Calculated properties

Y₆MoSb₂ (space group P6̄2m, #189) was studied in r²SCAN, where its E_f equals -0.62 eV/atom.

Cs₂TeF₆ (space group Fm3̄m, #225) was studied in HSE06, where its theoretical minimum direct band gap equals 5.55 eV.

BaPbHf2O6 (space group R3) was studied in DD-r2SCANH with spin-orbit coupling, where its theoretical energy band gap equals 5.28 eV.

Within HSE06, AlSCl₇ (space group Pc, #7) is found to have a theoretical energy band gap of 4.02 eV.

Ca₄Bi₄UO₁₃ (space group P4/m, #83) was studied in r2SCAN+rVV10, where its net magnetization equals 0.00 μB/atom.

Within RPBE, the (101̄1) Co₃NiAlSi₃ surface (space group R3, #146) is found to have an adsorption energy of atomic oxygen at the GGA-RPBE level of -0.41 eV, a ΔE_CO* (RPBE) of -1.99 eV and an E_ads(O) − E_ads(CO) (RPBE) of 1.58 eV.

Within HSE06, CuAl₅TeS₇ (space group P3̄m1, #164) is found to have a theoretical energy band gap of 2.42 eV.

Sc6TaTe7I7 (space group R32) (scheme: MBD-FI, parts: layers) was studied in HSE06 without dispersion (on r2SCAN+D4's structures), where its HSE06 exfoliation energy without dispersion correction equals -0.5 meV/Å^2.

CsRbTeCl₂F₄ (space group P1̄, #2) was studied in r²SCAN, where its net magnetization equals 0.00 μB/atom.

Within r²SCAN, SrCa₂SiO₅ (space group I4/mcm, #140) is found to have a modulus of rigidity of 69 GPa and a Young modulus of 169 GPa.

Within r²SCAN, the (1 0 1) KGaS₂ surface (space group I4̄2d, #122) is found to have a specific surface energy of 0.45 J m⁻².

GaSnTaO₆ (space group P4₂nm, #102) was studied in HSE06 with spin-orbit coupling where it matters, over all directions, where its me* equals 0.65 m0.

Within r²SCAN, Ti₂Si (space group Pnma, #62) is found to have an atomic volume of 15.8 Å^3/atom.

Fe₃Ga₂ (space group R3̄m, #166) was studied in r²SCAN, where its largest atomic magnetic moment equals 2.42 μ_B, its saturation magnetization equals 1.11 T, its unsigned degree of spin polarisation at EF equals 35 % and its min(E_non-FM) − EFM equals 13 meV per magnetic atom.

Within a search for hops corrected in HSE06 (with a learned potential, which alone relaxed some or all structures), ScBO₃ (space group C2/c, #15) (ion: Cu, by: interstitial, directions: 1) is found to have an Em (Cu_i, lowest-barrier path, HSE06) of 1.61 eV.

Cs₁₂O₃Te₂ (space group P2₁/m, #11) was studied in r2SCAN+rVV10, where its atomic volume equals 49.2 Å^3/atom.

CoSi₂O₅ (space group C2/m, #12) was studied in r2SCAN+U+rVV10, where its energy cost of exfoliation per unit area (ΔE_exf) equals 12.6 meV/Å^2.

Ta₇N₉ (space group P321, #150) was studied in r²SCAN, where its modulus of rigidity equals 163 GPa and its Young modulus equals 415 GPa.

Y₂HfS₅ (space group Pnma, #62) was studied in r²SCAN, where its theoretical energy band gap equals 1.55 eV.

Li₃Ga₃As₄O₁₂ (space group P2₁2₁2, #18) was studied in r²SCAN, where its atomic volume equals 14.7 Å^3/atom.

CaYGaGeO₆ (space group Pm, #6) was studied in r2SCAN+rVV10, where its theoretical energy band gap equals 4.06 eV.

Cu₆Ge₅O₁₄(CO₄) (space group P1, #1) was studied in r2SCAN+U, where its largest atomic magnetic moment equals 0.70 μ_B, its saturation magnetization equals 0.00 T and its min(E_non-FM) − EFM equals -27 meV per magnetic atom.

Within r²SCAN, the (101̄4) MgVO₂ surface (space group R3̄m, #166) is found to have an ionization potential of 1.92 eV.

Within HSE06, MgCd₂ZnO₄ (space group Imma, #74) is found to have a net magnetization of 0.00 μB/atom.